[DFT (PBEsol)] La3Zn in Pm-3m (remark: without LO-TO splitting): ω_max(Γ) = 88 cm-1
[vdW-DF] MgCu2ZnO4 in Pm: DOS within ~0.2 eV of E_F = 0.770 states/eV per atom, spin polarization near E_F = -6.99 %, highest spin moment of any atom = 0.066 μB
[PET-MAD-S 1.6 (machine-learned potential)] W2MoSi6 in C222, (100) plane strained biaxially by +1.6%: volume = 13.6 Å³/atom
[HSE06@PBE] KSrH3 in Pm-3m: calculated bandgap energy = 2.71 eV
[PBE+D3(BJ)] Nb2W2S5Se3 in P3m1: calculated bandgap energy = 0.00 eV
[GFN1-xTB (tight binding)] TaW2ZrS8 in Pmm2: compression modulus = 58 GPa
[rev-vdW-DF2] SnPtTe4 in P2/m, -1% biaxial strain in the (010) plane (remark: doubtful): DOS within ~0.2 eV of E_F = 0.416 states/eV per atom
[DFT (PBE)] In2V2O3S3 in C2, magnetic ordering: ferromagnetic: volume = 17.1 Å³/atom